triclinic TlPS2Se2 (P1) | N12 (remark: doubtful) | average electron effective mass: 0.30 m_e
orthorhombic ZnCdHfO4 (Amm2) | r2SCAN | average electron effective mass: 0.30 m_e